- ramsdellite MnO2, (100)-oriented surface, 18.1-Å-thick slab: r2SCAN (remark: not the ground state) magnetic moment 1.0 μ_B/atom